Computed values

KLaTi₂O₆ (#12) (ε_[010] = +1%, uniaxial) was studied in r²SCAN, where its ΔE vs. the undeformed cell equals 0.817 meV per atom and its uniaxial stress σ (positive in tension) equals 1.542 GPa.

PtPdGeSi (#31) (keeping the PtNiGeSi lattice) was studied in optB86b-vdW, where its density of states N(E) averaged over approximately EF ± 0.2 eV equals 0.233 states/eV per atom.